Simulation summary

W3Mn20C6 in R-3m, No. 166, (0001) face
functional: r2SCAN meta-GGA
workfunction: 4.33 eV

CuSbSe in Pmn21, (100) surface
functional: r²SCAN+rVV10
workfunction: 4.80 eV

YAu3Ga2 in C2/m, No. 12, (001) face
functional: r2SCAN meta-GGA
workfunction: 4.43 eV

Fe2Co3Ga in P-3m1, (10-14) surface
functional: r2SCAN meta-GGA
workfunction: 4.75 eV

NdFe4B4 in P42/n, No. 86, (100) face
functional: r2SCAN meta-GGA
workfunction: 2.90 eV

CuAsTe in Pnma, No. 62, (011) face
functional: r²SCAN+rVV10
workfunction: 5.03 eV

ScCu2 in I4/mmm, No. 139, (211) face
functional: r2SCAN meta-GGA
workfunction: 3.44 eV

Au2ZrAl in Fm-3m, (211) surface
functional: r2SCAN meta-GGA
workfunction: 4.07 eV

FeSb2 in Pnnm, No. 58, (010) face
functional: r2SCAN meta-GGA
workfunction: 4.81 eV

Sc2SnN in P63/mmc, (10-10) surface
functional: r²SCAN+rVV10
workfunction: 3.43 eV

Au7ZnAl2 in I4/mmm, No. 139, (105) face
functional: r2SCAN meta-GGA
workfunction: 4.65 eV

ordered TiGe0.25Si1.75 in I212121, No. 24, (012) face
functional: r2SCAN meta-GGA
workfunction: 4.29 eV

Ta2NbRe in Fm-3m, No. 225, (331) face
functional: r2SCAN meta-GGA
workfunction: 4.17 eV

MAB phase Mn2AlB2 in Cmmm, (010) surface
functional: r2SCAN meta-GGA
workfunction: 3.99 eV

Ru4Ir5 in I4/mmm, No. 139, (411) face
functional: r2SCAN meta-GGA
workfunction: 5.07 eV

Ta3NiB3 in Cmcm, No. 63, (112) face, spin polarisation off
functional: r2SCAN meta-GGA
workfunction: 4.26 eV

MgCu2-type ThRu2, (110) face
functional: r2SCAN meta-GGA
workfunction: 3.56 eV

La2GdO3 in Immm, (150) surface
functional: r2SCAN meta-GGA
workfunction: 2.74 eV

Hf2Ni in I4/mcm, No. 140, (211) face, spin polarisation off
functional: r2SCAN meta-GGA
workfunction: 4.09 eV

Ti3NiO in Cmcm, No. 63, (010) face, spin polarisation off
functional: GGA-PBEsol
workfunction: 3.83 eV

Ti3Be2Si3 in Cmcm, No. 63, (010) face
functional: r2SCAN meta-GGA
workfunction: 3.73 eV

orthorhombic Ni2Ge, (210) face, spin polarisation off
functional: r2SCAN meta-GGA
workfunction: 4.87 eV

MgCoGa in Imma, (011) surface
functional: GGA-PBEsol
workfunction: 3.34 eV

Sc3HgN in Pm-3m, (210) surface
functional: r2SCAN meta-GGA
workfunction: 3.00 eV

Fe2MnAl in I4/mmm, No. 139, (100) face
functional: r2SCAN meta-GGA
workfunction: 4.15 eV

Zr2Co2Zn in Immm, No. 71, (013) face
functional: r2SCAN meta-GGA
workfunction: 3.82 eV

HfCoSi3 in Cmmm, (101) surface, no spin
functional: r2SCAN meta-GGA
workfunction: 4.30 eV

MnFeCo2 in Fm-3m, No. 225, (331) face
functional: r2SCAN meta-GGA
workfunction: 4.32 eV

ScMgIn in P63/mmc, No. 194, (10-10) face
functional: r2SCAN meta-GGA
workfunction: 3.96 eV

skutterudite CoAs3, (100) face, spin polarisation off
functional: r²SCAN+rVV10
workfunction: 5.03 eV

CaRu2Ga3 in Cmcm, (010) surface
functional: r2SCAN meta-GGA
workfunction: 3.89 eV

half-Heusler MnPtSb, (100) face
functional: r2SCAN meta-GGA
workfunction: 4.60 eV